Computed values

formula; space group; case; method; result; measured
delafossite AlCuO2; #166; at p = 8 GPa; PET-OMat-S+D3(BJ) (machine-learned potential); "mean phonon thermal conductivity κph at a temperature of 300 K 65.34 W m-1 K-1; κ_lat ⊥ c at 300 K 63.55 W m-1 K-1; c-axis lattice thermal conductivity at 300 K 68.94 W m-1 K-1; average lattice thermal conductivity of the isotopically pure crystal at 300 K 66.25 W m-1 K-1"; AlCuO2 (delafossite, R-3m) at ambient pressure: thermal conductivity = 3.5 W/(m K) (298 K, bulk material), thermal conductivity = 3.5 W/(m K) (298 K)
γ-Mg2SiO4; -; -; PET-OMAD-S (machine-learned potential); "mean phonon thermal conductivity κph at a temperature of 300 K 30.32 W m-1 K-1; average lattice thermal conductivity of the isotopically pure crystal at 300 K 31.15 W m-1 K-1"; Mg2SiO4 (forsterite, Pnma): thermal conductivity = 3.336 W/(m K) (ceramic)